Simulation summary

cubic tin ditelluride in Pa-3, No. 205, Se_Te, 1 in 16
functional: DFT (r2SCAN)
remark: doubtful: the average over energy may be far from the value at the Fermi level itself, and can even change the other way
average DOS within approximately ±0.4 eV of the Fermi level: 0.291 states/eV per atom

tetragonal LaY₂In₉ in P4/mmm, No. 123, Ta_Y, 1 in 4
functional: r2SCAN+SOC
average DOS within approximately ±0.4 eV of the Fermi level: 0.432 states/eV per atom